With DFT-r2SCAN, we obtain for Ag2 Cl9 Cs3 Pb2 in Cmce a conduction-band density of states effective mass of 0.60 m_0, a m*e along the lightest axis of 0.40 m_0, a largest principal value of the conduction-band effective mass tensor of 1.91 m_0, an energy separation to the next conduction band at the CBM of 0.90 eV, a hole density-of-states effective mass of 0.74 m_0 and a mh* along the lightest direction of 0.37 m_0. Calculations on Bi2 O1 Pb1 S3 in P4/nmm with r²SCAN+rVV10 yield a conduction-band density of states effective mass of 1.16 m_0, a m*e along the lightest axis of 0.21 m_0, a largest principal value of the conduction-band effective mass tensor of 7.73 m_0, an energy separation to the next conduction band at the CBM of 0.21 eV, a hole density-of-states effective mass of 1.54 m_0 and a mh* along the lightest direction of 0.26 m_0. With r²SCAN+rVV10, we obtain for Hg3 I2 In2 Se5 in P1 a conduction-band density of states effective mass of 0.14 m_0, a m*e along the lightest axis of 0.15 m_0, a largest principal value of the conduction-band effective mass tensor of 0.16 m_0, an energy separation to the next conduction band at the CBM of 2.15 eV, a hole density-of-states effective mass of 1.86 m_0 and a mh* along the lightest direction of 0.74 m_0. With DFT-r2SCAN, we obtain for PbThV2O8 in I-4m2 a conduction-band density of states effective mass of 1.50 m_0, a m*e along the lightest axis of 1.54 m_0, a largest principal value of the conduction-band effective mass tensor of 1.59 m_0, an energy separation to the next conduction band at the CBM of 0.59 eV, a hole density-of-states effective mass of 2.05 m_0 and a mh* along the lightest direction of 0.99 m_0. Calculations on thallium indium sulfide in I-42d with DFT-r2SCAN yield a conduction-band density of states effective mass of 4.63 m_0, a m*e along the lightest axis of 0.93 m_0, a largest principal value of the conduction-band effective mass tensor of 0.98 m_0, an energy separation to the next conduction band at the CBM of 0.57 eV, a hole density-of-states effective mass of 1.35 m_0 and a mh* along the lightest direction of 0.85 m_0. Calculations on β-PtI2 in P21/c with r²SCAN+D4 yield a conduction-band density of states effective mass of 2.83 m_0, a closest approach in energy of the next band to the lowest conduction band in the vicinity of the CBM of 0.00 eV, a m*e along the lightest axis of 0.52 m_0, a largest principal value of the conduction-band effective mass tensor of 2.53 m_0, an energy separation to the next conduction band at the CBM of 0.04 eV and a hole density-of-states effective mass of 6.06 m_0. Experimentally, BaO (phase not stated) has an electron mass of 0.86 m_e (500 to 700 K, polaron, Hall mobility). Calculations on NiAs-type baria in P63/mmc with DFT-r2SCAN yield a conduction-band density of states effective mass of 1.27 m_0, a m*e along the lightest axis of 0.50 m_0, a largest principal value of the conduction-band effective mass tensor of 0.63 m_0, an energy separation to the next conduction band at the CBM of 2.42 eV, a hole density-of-states effective mass of 2.84 m_0 and a mh* along the lightest direction of 0.74 m_0. Calculations on TlCrO3 in Pnma with DFT-r2SCAN yield a conduction-band density of states effective mass of 0.50 m_0, a m*e along the lightest axis of 0.46 m_0, a largest principal value of the conduction-band effective mass tensor of 0.52 m_0, an energy separation to the next conduction band at the CBM of 1.77 eV, a hole density-of-states effective mass of 4.33 m_0 and a mh* along the lightest direction of 3.02 m_0. With DFT-r2SCAN, we obtain for marcasite-type iron diphosphide a conduction-band density of states effective mass of 2.176 m_0, a m*e along the lightest axis of 0.88 m_0, a largest principal value of the conduction-band effective mass tensor of 2.59 m_0, an energy separation to the next conduction band at the CBM of 0.66 eV, a hole density-of-states effective mass of 5.966 m_0 and a mh* along the lightest direction of 1.917 m_0. Calculations on Cu2 S4 Ta1 Tl1 in Ama2 with r²SCAN+rVV10 yield a conduction-band density of states effective mass of 1.95 m_0, a m*e along the lightest axis of 1.14 m_0, a largest principal value of the conduction-band effective mass tensor of 1.64 m_0, an energy separation to the next conduction band at the CBM of 0.13 eV, a hole density-of-states effective mass of 1.94 m_0 and a mh* along the lightest direction of 0.62 m_0. Calculations on wolframite-type ScTaO4 in P2/c with r²SCAN+rVV10 yield a conduction-band density of states effective mass of 5.43 m_0, a m*e along the lightest axis of 2.02 m_0, a largest principal value of the conduction-band effective mass tensor of 2.77 m_0, an energy separation to the next conduction band at the CBM of 0.02 eV, a hole density-of-states effective mass of 7.746 m_0 and a mh* along the lightest direction of 2.583 m_0. With r²SCAN+rVV10, we obtain for B3 Li1 N6 Sr4 in Im-3m a conduction-band density of states effective mass of 0.39 m_0, a m*e along the lightest axis of 0.40 m_0, a largest principal value of the conduction-band effective mass tensor of 0.40 m_0, an energy separation to the next conduction band at the CBM of 0.93 eV, a hole density-of-states effective mass of 1.76 m_0 and a mh* along the lightest direction of 0.89 m_0. With DFT-r2SCAN, we obtain for lithium metaantimonate in R3c a conduction-band density of states effective mass of 0.48 m_0, a m*e along the lightest axis of 0.39 m_0, a largest principal value of the conduction-band effective mass tensor of 0.54 m_0, an energy separation to the next conduction band at the CBM of 4.83 eV, a hole density-of-states effective mass of 8.51 m_0 and a mh* along the lightest direction of 2.50 m_0. With r²SCAN+rVV10, we obtain for Ba1 Br4 In2 in Pmn21 a conduction-band density of states effective mass of 1.14 m_0, a m*e along the lightest axis of 0.26 m_0, an energy separation to the next conduction band at the CBM of 0.51 eV, a hole density-of-states effective mass of 1.77 m_0, a mh* along the lightest direction of 0.39 m_0 and a hole effective mass in the heaviest direction of 48.8 m_0. Calculations on K1 Sb1 Sn1 in P63mc with r²SCAN+rVV10 yield a conduction-band density of states effective mass of 1.00 m_0, a m*e along the lightest axis of 0.22 m_0, a largest principal value of the conduction-band effective mass tensor of 0.50 m_0, an energy separation to the next conduction band at the CBM of 0.71 eV, a hole density-of-states effective mass of 0.90 m_0 and a mh* along the lightest direction of 0.14 m_0. With DFT-r2SCAN, we obtain for Zn4P2Se in P42/nmc a conduction-band density of states effective mass of 0.70 m_0, a m*e along the lightest axis of 0.20 m_0, a largest principal value of the conduction-band effective mass tensor of 23.55 m_0, an energy separation to the next conduction band at the CBM of 0.04 eV, a hole density-of-states effective mass of 1.40 m_0 and a mh* along the lightest direction of 0.53 m_0.